Simulation summary

harmonic transition-state theory on optB88-vdW//rev-vdW-DF2 predicts that the dehydrogenation of HCOOH* to HCOO* by adsorbed N,N'-dimethylacetamidinate to form the adsorbed amidine on Ru(10$\bar{1}$5) (HMe-amd: N,N'-dimethylacetamidine, Me-amd: N,N'-dimethylacetamidinate) (remark: the same calculation in rev-vdW-DF2 missed its lab check on barriers) has a log10 k$_{fwd}$ (s⁻¹ per site, unit coverages) at 200 °C of 7.5, a log10 k$_{fwd}$ (s⁻¹ per site, unit coverages) at 300 °C of 8.5, a log10 k$_{fwd}$ (s⁻¹ per site, unit coverages) at 400 °C of 9.2 and a log10 of the reverse rate coefficient in s⁻¹ per surface site at 300 °C, for unit coverages of the reacting species of 2.5.
harmonic transition-state theory on RPBE//rev-vdW-DF2 predicts that the Cl-transfer step from adsorbed BH$_{2}$Cl to the Mo(110) surface, BH$_{2}$Cl* → BH$_{2}$* + Cl* (remark: the saddle has no imaginary mode on a rigid slab) has a log10(k$_{f}$/s⁻¹) at 200 °C of 10.9, a log10(k$_{f}$/s⁻¹) at 300 °C of 11.3, a log10(k$_{f}$/s⁻¹) at 400 °C of 11.5, a log10 of the reverse rate coefficient in s⁻¹ per surface site at 300 °C, for unit coverages of the reacting species of 3.3 and a log10 of the reactive sticking coefficient at 300 °C of 0.0.